Simulation summary

At the PBE level, Cu substituting for Zn (site 3 of 3) in MgHg2Zn3S6 (Cm) (1 in 6) (remark: doubtful) shows a net spin moment of the cell of 0.266 μB and a largest spin moment on one atom of 0.091 μB.
According to PBE, Al_Zn in ordered Mg0.5Zn0.5Se (P3m1) (sublattice concentration 1/9) (remark: doubtful) has a net spin moment of the cell of 0.235 μB and a largest spin moment on one atom of 0.024 μB.
According to r2SCAN, Ti_Ta (site 3 of 3) in NbTaO5 (P1) (sublattice concentration 1/6) has a net spin moment of the cell of 1 μB and a largest spin moment on one atom of 0.099 μB.
At the MS2 level, neutral P_i in ordered Ga0.75Al0.25P0.5As0.5 (R3m) (32-atom simulation cell) (remark: doubtful) shows a net spin moment of the cell of 1 μB.
According to PBE, a neutral Sc vacancy (site 1 of 2) in LaGaSc2O6 (R3) (40-atom cell) has a net spin moment of the cell of 3 μB and a largest spin moment on one atom of 0.325 μB.
According to WC, Sn substituting for In (4-fold site) in InAlO3 (Cm) (25% Sn) (remark: doubtful) has a net spin moment of the cell of 0.344 μB and a largest spin moment on one atom of 0.101 μB.
According to LDA, C_N (next to 3 Ge and 1 Si) in ordered Sn0.5Ge2Si0.5N4 (C2/m) (6.25% C substitution) (remark: doubtful) has a net spin moment of the cell of 0.374 μB and a largest spin moment on one atom of 0.073 μB.
At the PBE level, a neutral Sr vacancy (next to 1 S and 5 Se) in Sr2SeS (P4/nmm) (32-atom cell) (remark: doubtful: the moment doesn't fit the electron count, so bands are partly filled on this k-mesh) shows a net spin moment of the cell of 1.526 μB and a largest spin moment on one atom of 0.386 μB.
At the rSCAN level, neutral Vac_N in gamma-tritin tetranitride (28-atom simulation cell) (remark: doubtful) shows a net spin moment of the cell of 0.333 μB and a largest spin moment on one atom of 0.043 μB.
At the r2SCAN+D3(BJ) level, Au_Hg in HgCdBeSe3 (P3m1) (sublattice concentration 1/4) (remark: doubtful: the moment doesn't fit the electron count, so bands are partly filled on this k-mesh) shows a net spin moment of the cell of 0.665 μB and a largest spin moment on one atom of 0.117 μB.
At the PBEsol level, neutral Vac_B in B2PAs (P-4m2) (32-atom simulation cell) (remark: doubtful: the moment doesn't fit the electron count, so bands are partly filled on this k-mesh) shows a net spin moment of the cell of 1.138 μB and a largest spin moment on one atom of 0.096 μB.
At the MS2 level, Zn substituting for Li in LiBiCl6 (R-3) (1 in 4) shows a net spin moment of the cell of 0.986 μB and a largest spin moment on one atom of 0.044 μB.
At the PBEsol level, neutral Vac_As (site 1 of 3) in trimagnesium diarsenide (P42/nmc) (40-atom simulation cell) (remark: doubtful: the moment doesn't fit the electron count, so bands are partly filled on this k-mesh) shows a net spin moment of the cell of 0.818 μB and a largest spin moment on one atom of 0.028 μB.
According to r2SCAN, Cl_O (site 4 of 4) in dibasic sodium phosphate (P21) (sublattice concentration 1/16) has a net spin moment of the cell of 0.999 μB and a largest spin moment on one atom of 0.269 μB.
At the WC level, N_O (site 4 of 4) in ordered CuIn0.5Al0.5O2 (P-6m2) (4.17% N substitution) (remark: doubtful) shows a net spin moment of the cell of 0.394 μB and a largest spin moment on one atom of 0.065 μB.
According to PBE, neutral Vac_Hf in SnHfZn2O6 (R3) (40-atom simulation cell) has a net spin moment of the cell of 4 μB and a largest spin moment on one atom of 0.388 μB.
At the WC level, neutral Vac_Zn in ordered Mg0.6Zn0.4O (I4/mmm) (50-atom simulation cell) (remark: doubtful: the moment doesn't fit the electron count, so bands are partly filled on this k-mesh) shows a net spin moment of the cell of 0.666 μB and a largest spin moment on one atom of 0.093 μB.
At the HSE06 level, In_W in a sheet of WSeTe (sublattice concentration 1/12) (remark: doubtful) shows a net spin moment of the cell of 1 μB.
At the PBEsol level, a neutral Cl vacancy in hexagonal LaCl3 (P63/m) (24-atom cell) shows a net spin moment of the cell of 1 μB and a largest spin moment on one atom of 0.117 μB.
According to PBE, Bi substituting for Cd (site 3 of 3) in Cd3Hg2Te5 (Cm) (1 in 9) (remark: doubtful) has a net spin moment of the cell of 0.287 μB and a largest spin moment on one atom of 0.040 μB.
At the r2SCAN level, F_O in HAlO2 (Pa-3) (sublattice concentration 1/16) shows a net spin moment of the cell of 1 μB and a largest spin moment on one atom of 0.119 μB.
According to PBE, Au substituting for Al in delafossite CuAlO2 (R-3m) (1 in 7) has a net spin moment of the cell of 2 μB and a largest spin moment on one atom of 0.739 μB.
According to LDA, a neutral Al vacancy (next to 3 C and 2 O) in Al2CO (P-6m2) (32-atom cell) (remark: doubtful: the moment doesn't fit the electron count, so bands are partly filled on this k-mesh) has a net spin moment of the cell of 0.738 μB and a largest spin moment on one atom of 0.065 μB.
At the PBE level, Hg_Li (site 1 of 2) in ordered LiTa0.5Nb0.5O3 (R3) (sublattice concentration 1/8) (remark: doubtful) shows a net spin moment of the cell of 0.458 μB and a largest spin moment on one atom of 0.126 μB.